DFT results

Q: What does PBEsol on HSE06 geometries give for a S-for-C substitution adjacent to a vanadium-for-Si substitution in 4H-carborundum (4H polytype, charge +1, spin 1, on the quasi-cubic site of C and the quasi-cubic site of Si, about C3v symmetry, nucleus: C with 4 Si at 1.93 to 1.95 Å and 1 V at 2.48 Å, 2.48 Å from the atom with the most spin)?
A: The A_iso(¹³C) is -3.05 MHz, the ¹³C anisotropic hyperfine parameter b (A∥ = a + 2b) is 0.08 MHz and the net spin within the atom's Voronoi cell is 0.022 electrons.

Q: What does HSE06 give for the Sn–vacancy pair (SnC–VC) in carbon (C) (space group Fd-3m, no. 227) (charge -1, spin 1/2, about C2h symmetry, nucleus: C with 4 C at 1.52 to 1.55 Å, 2.41 Å from the atom with the most spin, mean of 4 alike)?
A: The A_iso(¹³C) is 6.97 MHz, the ¹³C anisotropic hyperfine parameter b (A∥ = a + 2b) is 1.63 MHz, the net spin within the atom's Voronoi cell is 0.011 electrons, the local s-channel spin population (PAW-sphere projection) is 0.001 electrons and the p-orbital spin population in the atom's PAW sphere is 0.007 electrons.